First-principles data

CdO (P6<sub>3</sub>/m, #176), (10-10) surface, film 12.3 angstroms in thickness; DFT (PBEsol); calculated E<sub>g</sub>^dir: 0.635 eV; vs lab value: bulk CdO (rocksalt, Fm-3m): smallest direct gap 2.35 eV (direct optical gap)
In<sub>3</sub>N<sub>7</sub>Sc<sub>2</sub>Y<sub>2</sub> (R3m, #160), neutral In vacancy (VIn) (site 1 of 3), 42-site supercell, all Δμ = 0 relative to the elemental phases; DFT (PBEsol) (remark: doubtful: it relaxed to a cell whose proportions differ from the given one's by over 8%); energy of formation: 5.31 eV
GdPtSi (I4<sub>1</sub>md, #109), (110) surface, film 11.6 angstroms in thickness; hybrid DFT (HSE06); net spin moment: 2.41 μ_B/atom
FeGaAl (I4mm), (100) surface, 12.1 Å film; hybrid DFT (HSE06); calculated bandgap: 0.00 eV
Ag<sub>3</sub>AuBa<sub>3</sub> (C2/m, #12); DFT (PBEsol); mean density of states in a window of roughly ±0.4 eV centred on E<sub>F</sub>: 0.607 states/eV per atom; arithmetic mean of the Voigt and Reuss shear moduli: 13.38 GPa; aggregate Young's modulus Y (VRH): 34.99 GPa; ν<sub>H</sub>: 0.307; v<sub>L</sub> (polycrystal): 2.619 km s⁻¹; polycrystalline transverse sound velocity: 1.381 km s⁻¹
K2UO4 (I4/mmm), (001) surface, 6.6 Å film; r2SCAN+D3(BJ)-ATM; ionization potential (IP): 4.10 eV
Bi<sub>2</sub>MgNi<sub>2</sub>Zr (I-42d, #122), (110) surface, film 10.9 angstroms in thickness; DFT (r2SCAN); surface formation energy: 1.24 J/m²
CoGa<sub>2</sub>NiPt<sub>2</sub> (P-1, #2); DFT (r2SCAN); net spin moment: 0.32 μ_B/atom
UB2 (P6/mmm); DFT (r2SCAN); mean density of states in a window of roughly ±0.4 eV centred on E<sub>F</sub>: 0.920 states/eV per atom
MgPdCuO₄ (Imma, #74); DFT (r2SCAN); lattice parameter a: 5.754 Å; cell parameter along the b axis: 5.963 Å; unit-cell parameter c: 9.009 Å
tetragonal Al<sub>3</sub>Zr, (100) surface, film 8.0 angstroms in thickness; DFT (PBEsol); surface formation energy: 1.87 J/m²
Ga<sub>4</sub>MgSr (P-6m2, #187), (11-20) surface, film 4.4 angstroms in thickness; HISS; calculated bandgap: 0.00 eV